Computed values

m-HfO$_2$, zirconium–carbon complex (Zr$_\text{Hf}$–C$_\text{O}$), charge +3, spin 1/2, on the O site with 3 Hf at a mean 2.08 Å, about C1 symmetry, nucleus: Zr with 6 O at 2.01 to 2.22 Å and 1 C at 2.63 Å, part of the defect, 2.63 Å from the atom with the most spin by r2SCAN on HSE06 geometries (remark: the isotropic part is numerically unsure by about 3 MHz; the isotropic part lacks core polarization; in a test radical the isotropic part was over 25% off the all-electron value) => ⁹¹Zr isotropic hyperfine coupling constant 3.83 MHz
AlH(CH$_3$)$_2$* → Al(CH$_3$)$_2$* + H* on Al/Ir-terminated IrAl(110) with 2.9 preadsorbed CH$_2$CHCH$_2$ per nm², surface cell area 1.02 nm² by rev-vdW-DF2 (remark: this method missed its lab check on clean surfaces' barriers; an earlier saddle may be higher; the clean surface's value is doubtful) => difference in gas-referenced transition-state energy between the covered and clean surfaces (covered − clean) 0.92 eV
amorphous indium gallium oxide with an atomic In:Ga ratio of 1:1, O atom (bonded to 1 In and 2 Ga at 1.89 to 2.11 Å), quenched structure 8, no defects by HSE06 on r2SCAN geometries (remark: such values missed their lab check; a learned potential made the glass) => oxygen-17 quadrupolar coupling C_Q -3.11 MHz
β-Ga2O3 (C2/m), interstitial C, charge +4, no free-carrier scattering, 1e20 defects/cm³ by HSE06 (partly with r2SCAN force constants) + T-matrix and Boltzmann transport (remark: the same calculation in r2SCAN missed its lab check on dopants that give free carriers; the defect's scattering is probably a little low; the longest shear waves are probably too slow; rough, as a distortion around the defect is nearly unstable) => average rate of phonon scattering by defects at 1 THz from bond-stiffness changes alone 290 ns⁻¹
tetragonal SrTiO$_3$ (I4/mcm), palladium-on-titanium substitution (Pd$_\text{Ti}$), charge -1, spin 1/2, about C1 symmetry, nucleus: Pd with 6 O at 1.99 to 2.13 Å, part of the defect and with the most spin by DFT-HSE06 (remark: transition-metal guests' couplings missed their lab check; some of the distortion may be the host's own; the orbital term is left out, and may be large) => anisotropic hyperfine parameter b for ¹⁰⁵Pd (A∥ = a + 2b) -39.1 MHz
elementary step MoO$_2$Br$_2$* → MoOBr$_2$* + O* on the Si termination of Mo$_3$Si(110) at 17.7 nm⁻² Mo precoverage, surface cell area 1.35 nm² by harmonic transition-state theory on rev-vdW-DF2 (remark: this method missed its lab check on clean surfaces' barriers; it may split as it lands; the barrier may be too high, as the path starts above the reactants' lowest state; may be too fast, as any rise to the separated fragments isn't counted) => log10(k$_1$/s⁻¹), forward step, T = 200 °C 8.0, log10(k$_1$/s⁻¹), forward step, T = 300 °C 8.7, log10(k$_1$/s⁻¹), forward step, T = 400 °C 9.3
reaction Zr(CH3)2Cp2(g) + 2 SiHCl3(g) + 6 H2(g) → ZrSi2(s) + 6 C2H4(g) + 6 HCl(g) by optB88-vdW//rev-vdW-DF2 (remark: this method missed its lab check, putting depositions too far uphill) => electronic energy of reaction 6.05 eV, Δ$_r$G at 200 °C, p$_i$ = 1 bar for every gas 3.83 eV, Δ$_r$G at 300 °C, p$_i$ = 1 bar for every gas 3.27 eV, Δ$_r$G at 400 °C, p$_i$ = 1 bar for every gas 2.73 eV
perovskite SrZrO$_3$ with 1 substitutional Al_Zr and 1 interstitial H in 8 formula units, most stable configuration found, fully relaxed, P1 symmetry, pseudocubic a ≤ b ≤ c, clamped single-domain values at 0 K by DFT-PBEsol (remark: the same calculation in r2SCAN+rVV10 missed its lab check; the cell is polar, so this may be a frozen ferroelectric's response) => average total (electronic + ionic) dielectric constant 41.6, static ε$_r$ (E ∥ a) 42.9, static ε$_r$ along b 38.4, static dielectric tensor component ε$_{cc}$ 43.5
bare W(110), Si atom (in SiH; bonded to H, and to 4 W of the surface) of the adsorbed product of the step SiH3* → SiH2* + H* (earlier: SiH4 dissociates at its bond to H), coverage 0.88 per nm² by r2SCAN ΔSCF on r2SCAN+rVV10 geometries (remark: not checked against measurements; the product may have lower forms) => E$_B$(Si 2p3/2) + Φ(adsorbate-free surface) − E$_B$(Si 2p3/2 of Si bonded to 4 H in gas-phase SiH$_4$) -2.95 eV, Si 2p3/2 binding-energy shift excluding final-state relaxation, with the pre-adsorption surface work function added (reference: Si bonded to 4 H in gas-phase SiH$_4$) 1.00 eV, final-state (FS) term of the Si 2p3/2 CLS (ref. Si bound to 4 H in SiH$_4$ gas, adsorbate-free surface WF added) -3.95 eV
O vacancy near the interface in HfO$_2$/SiO$_2$/Si(110), Si-coordinated site (CN = 2) in a-SiO$_2$, d = 1.2 Å from interface 1, upper Si(110) face in contact with SiO$_2$ by DFT-HSE06 (remark: one site in one model; one charge is only metastable; the defect moves or rebonds away from this site; this method missed its lab check; includes rebonding) => ΔQ between the relaxed geometries of charge states +2 and 0 21.2 amu^½ Å
an interstitial O2 molecule in amorphous In-Ga oxide (In:Ga = 3:1), at a site beside a void where it rests at charge 0 as a triplet O2 molecule, with O bonded to In at 2.36 Å, and O bonded to In at 2.50 Å by DFT-HSE06 (remark: a learned potential made the glass; not checked against measurements, and a related check on crystals missed; one site in one model; includes a lasting rearrangement of the glass) => (−/2−) level's depth below the conduction band minimum 0.28 eV
Ca-doped AlN in the planar-constrained layered hexagonal phase (6.25% cation substitution, compensating vacancies at 2.08% of N sites), zero stress, one Al$_{45}$Ca$_3$N$_{47}$ special quasirandom structure (SQS) by HSE06 on r2SCAN+rVV10 geometries (remark: not checked against measurements) => VBM relative to wurtzite, aligned at the anions 0.73 eV, CBM offset from the wurtzite phase with alignment at the anions 0.33 eV
C (Fd-3m), Zr on C's site, charge -1, spin 1/2, about D2d symmetry, nucleus: C with 4 C at 1.49 to 1.57 Å, 2.58 Å from the atom with the most spin, mean of 4 alike by r2SCAN on HSE06 geometries (remark: in a test radical the isotropic part was over 25% off the all-electron value) => A$_{iso}$(¹³C) -1.97 MHz, anisotropic ¹³C HFC A$_{aniso}$ (A∥ = A$_{iso}$ + 2A_aniso) 0.58 MHz
CHCCHCHCHO on Pt(111) by detailed balance with unit sticking on rev-vdW-DF2 (remark: this method missed its lab check on binding energies) => log10 of the thermal desorption rate constant k$_{des}$ in s⁻¹ at 200 °C -14.4, log10 of the thermal desorption rate constant k$_{des}$ in s⁻¹ at 300 °C -8.3, log10 of the thermal desorption rate constant k$_{des}$ in s⁻¹ at 400 °C -4.1
HfZrO4 (Pc), Ti on Hf's site next to Y on Hf's site, polar orthorhombic phase, Hf and Zr in alternate (001) planes, charge 0, spin 1/2, about C1 symmetry, nucleus: Hf with 7 O at 2.09 to 2.21 Å, 2.13 Å from the atom with the most spin by DFT-HSE06 (remark: hardly checked against measurements for such a metal; a lower, rearranged state exists; the isotropic part lacks core polarization) => hafnium-177 hyperfine interaction tensor eigenvalue closest to zero -16.5 MHz, intermediate-magnitude principal value of the ¹⁷⁷Hf hyperfine tensor -16.6 MHz, largest-magnitude principal value of the ¹⁷⁷Hf hyperfine tensor -18.1 MHz
HCOOH adsorbed on Ru(0001) precovered with 1.3 cod per nm², 1.59 nm² cell, cod: 1,5-cyclooctadiene by rev-vdW-DF2 => nearest surface Ru distance from adsorbate O 2.19 Å, longest O–C bond in the adsorbed species 1.31 Å, intramolecular C–H bond length of the adsorbed species 1.10 Å, intramolecular O–H bond length of the adsorbed species 1.04 Å